Simulation summary

crystal & space group & case & theory & remark & result \\
\hline
β-Si$_{3}$N$_{4}$(0001) covered with NH$_{2}$ (6.0 nm⁻²) and NH (6.0 nm⁻²) & - & band of the scissor of NH2 bonded to two Si (one mode per cell) at the reacting site after the step N-H* + MoCl5 → N-MoCl4* + HCl, 1.5 nm² surface cell & r2SCAN+rVV10 & not checked against measurements; the product may have lower forms & surface-normal component of the infrared intensity per cell 28 km/mol \\
amorphous oxide of In and Ga in the atomic ratio 1:1 & - & Ga atom (bonded to 4 O; to 5 O without the defect; 3.03 Å from the defect) at interstitial H (charge +1; as a hydroxyl; nearest metals In at 2.7 Å, In at 2.7 Å, In at 2.7 Å, Ga at 3.0 Å and In at 3.3 Å) & r²SCAN & such values missed their lab check; a learned potential made the glass & gallium-71 quadrupolar coupling C_Q -16.7 MHz; EFG asymmetry parameter η 0.58 \\
amorphous Hf2Si2O5N2 & - & reaction Si-N + NH3 → Si-NH2 + H-N of one molecule with one Si-N bond, at one 1.78 Å bond picked for a low transition state, with the attacked Si bonded to 2 O and 2 N, and the leaving N to 1 Si and 3 Hf at angles of 98°, 112° and 136° to the bond & PBE0-D3(BJ) on r2SCAN+rVV10 geometries & a learned potential made the glass & calculated E$_{g}$ (Γ point, unreacted cell without the molecule) 4.96 eV; calculated HOMO–LUMO gap of the reactant-complex cell at Γ 4.93 eV; calculated Γ-point band gap of the product supercell 5.10 eV \\
amorphous InGaZnO4 (cooled at 270 K/ps) & - & O atom (bonded to 3 In and 1 Zn; 3.05 Å from the defect) at an O vacancy holding one H (charge +1; as H on metal; the missing O was bonded to 2 In and 2 Zn; nearest metals Zn at 1.7 Å, Zn at 2.0 Å, In at 2.1 Å, In at 3.0 Å and In at 3.5 Å) & r²SCAN & such values missed their lab check; a learned potential made the glass & C_Q (e²qQ/h) of ¹⁷O -2.69 MHz; EFG asymmetry parameter η 0.51 \\
gaseous Zr(NMe2)3⁺ & - & singlet, cation of: tris(dimethylamido)zirconium & ωB97X-D3(BJ) & - & Hirshfeld charge of the zirconium atom 0.90 e; stockholder (Hirshfeld) charge on each dimethylamido ligand 0.04 e \\
Cl at the coincidence interface of Rh(111) with Ti-terminated TiN(111) & - & one solute atom per 1.00 nm², matched at 16:13 surface cells, rotated by 13.9°, TiN strained by -0.4% and -0.4% & PBEsol & not checked against measurements; an idealized interface, with no sites tried inside the TiN & energy change on moving the solute from a substitutional site in bulk Rh to the most stable segregation site -0.88 eV \\
gaseous ZrCpH & - & name: (cyclopentadienyl)hydridozirconium & r2SCAN-D4//ωB97X-D3(BJ) & not checked against measurements; a ground state's spin is unsure & electron affinity E(optimized neutral) − E(optimized anion) 0.70 eV; vertical detachment energy of the anion 0.70 eV \\
gas-phase dissociation Al(iPr)Cl2 → Al(iPr)Cl + Cl & - & - & CCSD(T)//ωB97X-D3(BJ) & not checked against measurements & bond dissociation energy D_0 5.08 eV \\
MeSH adsorbed on bare NiAl(110) & - & adsorbed without dissociation, 1.08/nm² & r2SCAN+rVV10 & - & shortest S(adsorbate)-Ni(surface) bond length 2.24 Å; largest S-H bond length change, adsorbed minus free molecule 0.009 Å; largest S-C bond length change, adsorbed minus free molecule 0.006 Å; largest C-H bond length change, adsorbed minus free molecule 0.002 Å \\
Ca/Zr co-substituted wurtzite GaN with cation-site fractions of 12.5% Ca and 12.5% Zr & - & zero stress, one Ga$_{36}$Ca$_{6}$Zr$_{6}$N$_{48}$ SQS supercell, coherent switching path through the planar layered-hexagonal structure & LDA & the same calculation in r2SCAN+rVV10 missed its lab check; real films switch at far lower fields & E$_{c}$ (intrinsic, max. path slope, forward) 22.8 MV/cm; intrinsic coercive field for backward switching, from the steepest slope of the energy path 23.2 MV/cm \\
PtAl & P2$_{1}$3 & free-standing 0.61 nm diameter [110] nanowire, Al$_{7}$Pt$_{7}$ per period, 14 atoms in total & r²SCAN & - & bond deficit of the ideal cut normalised to the bulk bond count (r$_{cut}$ = 3.12 Å) 43 %; fraction of atoms with CN < CN_bulk in the ideal bulk-truncated structure 100 % \\
MgO(100) (initially clean) + 0.7 HBr(ads) per nm² & - & reaction HBr(g) → HBr(surface, split or whole), 1.41 nm² supercell & (RPA+rSE)@PBEsol//r2SCAN+rVV10 & not checked against measurements & ΔE$_{r}$ averaged over coverage from 0 to this value -1.26 eV \\
gaseous Sb(vinyl)2 & - & name: divinylantimony & binary-encounter-Bethe (BEB) theory on Hartree-Fock orbitals with an ωB97M-V threshold & not checked against measurements & electron-impact TICS at 8 eV 0.175 Å²; electron-impact TICS at 10 eV 0.668 Å²; electron-impact TICS at 12 eV 1.71 Å²; electron-impact TICS at 15 eV 3.65 Å²; electron-impact TICS at 20 eV 6.73 Å²; electron-impact TICS at 30 eV 11.0 Å² \\
gas-phase dissociative electron attachment e⁻ + AlH2Me → AlH2⁻ + CH3 & - & - & CCSD(T)//ωB97X-D3(BJ) & not checked against measurements & 0 K thermochemical threshold energy 2.38 eV \\
H_i in a-In-Ga-Zn-O (In:Ga:Zn = 3:1:2) & - & N = 168 atoms, sample 3 & HSE06 & a learned potential made the glass; not checked against measurements; the RPA puts such levels lower in energy; the trap may ionise in a larger cell & E$_{CBM}$ − ε(+1/-1), each charge state in its own ground-state site -0.77 eV \\
CoSi2 & Fm-3m & fluorite-type structure, under a constant hydrostatic pressure of 8 GPa, in tension along [111], other stresses relaxed, stress and strain counted from the hydrostatic state & r²SCAN & the structure may change to another form before the highest stress & separation of the neighboring silicon atoms pulled apart most under tensile loading to 10% strain 2.838 Å; separation of the neighboring silicon atoms pulled apart most under tensile loading to 12.5% strain 2.886 Å; separation of the neighboring silicon atoms pulled apart most under tensile loading to 15% strain 2.929 Å; separation of the neighboring silicon atoms pulled apart most under tensile loading to 17.5% strain 2.974 Å; separation of the neighboring silicon atoms pulled apart most under tensile loading to 20% strain 3.010 Å; separation of the neighboring silicon atoms pulled apart most under tensile loading to 22.5% strain 3.047 Å \\
binding of neutral C$_{3}$H$_{4}$O$_{4}$ to [Hf(C$_{3}$H$_{2}$O$_{4}$)(OH)$_{2}$(H$_{2}$O)$_{3}$] in water yielding [Hf(C$_{3}$H$_{2}$O$_{4}$)$_{2}$(H$_{2}$O)$_{3}$] and 2 H$_{2}$O & - & ligand, in any protonation state: malonate & LC-ωPBE-D3(BJ)/SMD//B3LYP-D4 with no outer waters & not checked against measurements, and ωB97M-V/SMD's mean absolute error on binding constants is 8.1 log units & logarithmic equilibrium constant log K at 25 °C 8.1 \\
ordered Ga$_{0.125}$Al$_{0.875}$N & Cm & Ta interstitial defect, ordered alloy & r²SCAN & the spin is unsure; a lower state may be missing & unpaired electron count at charge +5 0.0; unpaired electron count at charge +3 2; unpaired electron count at charge +1 2; unpaired electron count at charge 0 1; unpaired electron count at charge -1 0.0; Ta site-projected magnetic moment inside the PAW augmentation sphere, defect charge +3 1.12 Bohr magnetons \\
Si dangling bond (backed by two Si and one O) near the interface of SiO2 on Si(001) (model 3) & - & 0.7 Å into the Si from interface 2, total charge +1, reaction: Si-H → bare Si + H in a nearby bond & HISS & one path at one site in one model; the same calculation in HSE06 missed its lab check & activation energy of the reverse reaction 0.86 eV \\
Ir(cod)Cp adsorbed on Ir(211) & - & cod: 1,5-cyclooctadiene & detailed balance with unit sticking on optB88-vdW//rev-vdW-DF2 & the same calculation in rev-vdW-DF2 missed its lab check on binding energies & common logarithm of the desorption rate coefficient k$_{des}$ in s⁻¹ at 200 °C -5.1; common logarithm of the desorption rate coefficient k$_{des}$ in s⁻¹ at 300 °C -1.0; common logarithm of the desorption rate coefficient k$_{des}$ in s⁻¹ at 400 °C 1.8 \\
gallium arsenide (GaAs) & - & F-on-As substitution, charge 0, atom: Ga with 4 As at 2.43 to 2.47 Å, 4.8 Å from the defect & PBEsol ΔSCF on r2SCAN geometries & such values missed their lab check, which had only other elements; one k-point can split like atoms by about 0.3 eV & Ga 2p binding energy shift with respect to the pristine bulk -0.13 eV \\
ZrAl & Cmcm & off-center Cl on Al's site & r2SCAN + defect scattering theory & not checked against measurements & average residual resistivity per at.% over crystal directions, dilute limit 27.7 μΩ cm per at.%; Δρ$_{0}$,a/c in the dilute limit 11.6 μΩ cm per at.%; Δρ$_{0}$,b/c in the dilute limit 35.3 μΩ cm per at.%; dilute-limit defect resistivity per at.% for current along c 36.2 μΩ cm per at.% \\
indium phosphide (InP) & - & C-on-P substitution, [defect] = 1×10²⁰ cm⁻³, q = -1, ignoring scattering from mobile carriers & r2SCAN + T-matrix and Boltzmann transport & this method missed its lab check on dopants that give free carriers; the defect's scattering is probably a little low & phonon thermal conductivity at 200 K 60.6 W m-1 K-1; phonon thermal conductivity at 400 K 30.4 W m-1 K-1; phonon thermal conductivity at 600 K 19.1 W m-1 K-1 \\
one Rh atom on a free-standing 1H-MoSe$_{2}$ sheet with an O impurity on one Se site of the upper surface & - & - & RPBE on r2SCAN+rVV10 geometries & the same calculation in r2SCAN+rVV10 missed its lab check & maximum binding energy over all sites, relative to the free atom (positive = bound) 2.17 eV; energy at the top of the pass-through barrier, relative to the atom far from the sheet 0.07 eV; energy of the lowest-energy site referenced to the adatom on the pristine sheet -0.06 eV; energy relative to an adatom on the pristine sheet at the transition state for passing through 2.18 eV \\
gas-phase dissociation SiMe(SH) → SiMe + SH & - & - & ωB97M-V//ωB97X-D3(BJ) & not checked against measurements & bond dissociation energy D_0 3.85 eV \\
(10$\bar{1}$0) surface of AlN with one NH$_{2}$ bonded to each outermost aluminum atom and one H to each outermost nitrogen atom & - & etch step *Al + *NH2 + HF(g) → *Al-F + NH3(g) (HF turning NH2 into NH3), cell area 0.93 nm² & RPBE//r2SCAN+rVV10 & not checked against measurements & E(separated products) − E(separated reactants) -1.57 eV; relative energy of the adsorbed product state (separated reactants = 0) -1.53 eV; desorption energy of the gas-phase product -0.04 eV \\
4H-silicon carbide & - & O interstitial defect, 4H polytype, charge 0, on the C site with 4 Si at 1.88 to 1.90 Å, atom: O with 1 C at 1.41 Å and 2 Si at 1.59 to 2.00 Å, part of the defect & HSE06 ΔSCF on r2SCAN geometries & such values missed their lab check & O 1s core-level binding energy shift relative to substitutional O on the C site in charge state +2 -2.26 eV \\
gas-phase ion-pair formation e⁻ + Mg(OMe) → Mg⁺ + OCH3⁻ + e⁻ & - & - & CCSD(T)//ωB97X-D3(BJ) & not checked against measurements & 0 K thermochemical threshold energy 8.64 eV \\
(001) SnF$_{4}$ surface & - & top Sn atom (originally bonded to 6 F) carrying 3 CH3 (the surface has 3 F fewer), 1.65 nm² supercell & r2SCAN+rVV10 & a state may be metastable & q$_{Bader}$(Sn) 1.75 e; Σq_Bader over the ligands -0.83 e; outward displacement of the Sn atom 2.63 Å; shortest bond length between the Sn atom and the surface 2.20 Å; CN of Sn to the surface (remaining bonds, excluding ligands) 1 \\
an interstitial O2 molecule in amorphous In-Ga-Zn oxide (In:Ga:Zn = 3:1:1) & - & at a site beside a void where it rests at charge 0 as a triplet O2 molecule, with O bonded to no metal, and O bonded to no metal & HISS & a learned potential made the glass; not checked against measurements, and a related check on crystals missed; one site in one model & effective electron correlation energy (U) 0.14 eV \\
initially bare α-quartz SiO2(0001), closed by siloxane bridges, after replacing 2.8 O per nm² by 2 F each & - & 1.44 nm² cell & r2SCAN+rVV10 & a rebuilt layer, which a real surface needn't reach; from a provisional projection & avg. ICOHP (Si–O back bonds, intact), before modification, surface Si binding 1 added F -9.11 eV; final-state average ICOHP of the unbroken back bonds to O of surface Si atoms having 1 added F neighbors -9.17 eV \\
adsorbed NH$_{3}$ on the (110) surface of molybdenum & - & supercell area of 1.12 nm² & harmonic free energies on optB88-vdW//rev-vdW-DF2 & rough, and ignores reactions & equilibrium areal density of the adsorbate at 200 °C and a NH$_{3}$ pressure of 10 Pa 0.0 per nm²; equilibrium areal density of the adsorbate at 300 °C and a NH$_{3}$ pressure of 10 Pa 0.0 per nm²; equilibrium areal density of the adsorbate at 400 °C and a NH$_{3}$ pressure of 10 Pa 0.0 per nm² \\